| formula | symmetry | theory | V/N [Å3/atom] |
|---|---|---|---|
| monoclinic F3GeIn | P2_1/m | r2SCAN+rVV10 | 18 |
| orthorhombic Ru2Sn7Sr3 | Cmmm | DFT-r2SCAN | 27 |
| monoclinic Ca2InZn3 | Cm | DFT-r2SCAN | 22 |
| orthorhombic Dy3Tl5 | Cmcm | DFT-r2SCAN | 26 |